First-principles data

Crystal, Space group, Method, Result
CmBr2, P63/mmc, r²SCAN+rVV10, average Bader volume of Cm 23.7 Å^3; average volume of bromine atoms by Bader partitioning 33.7 Å^3
Sc3TiGa12, P4/mmm, r2SCAN, bare Drude plasma energy 5.78 eV; lowest of the three principal unscreened plasma energies 5.63 eV; position of the lowest plasmon resonance 14.76 eV; Q_LSP (−ε′/ε″) at 633 nm 0.08; solar absorptance at zero transmittance 33 %; visible light transmittance of a 10 nm film 12 %
Mn2Ru, Cmcm, r2SCAN, μ0M 0.026 T; P(EF) 14 %
Ra2NF, R-3m, r²SCAN+rVV10, conduction-band effective mass parallel to the ab plane 0.54 m₀; me*[001] 0.53 m₀
Rb2Y2SnO6, C2/m, r2SCAN, average electron effective mass 0.48 m₀
Tl2VCl5F, I4mm, r²SCAN+U+rVV10, electric field gradient Vzz at F 4.51 ×10²¹ V/m²; quadrupole asymmetry parameter for fluorine 0.00
LaPdAuAl2, P4/nmm, r2SCAN, nearest-neighbour Pd–Al distance 2.50 angstrom; nearest-neighbour Au–Al distance 2.62 angstrom; nearest-neighbour La–Al distance 3.36 angstrom
lanthanum oxyselenide (La2O2Se), I4/mmm, r2SCAN, electric field gradient Vzz at La 9.36 ×10²¹ V/m²; quadrupole asymmetry parameter for lanthanum 0.00; modulus of the lanthanum nuclear quadrupole coupling e²Qq/h 46.6 MHz; frequency of the uppermost La NQR line 9.99 MHz; electric field gradient Vzz at O 0.80 ×10²¹ V/m²; quadrupole asymmetry parameter for oxygen 0.00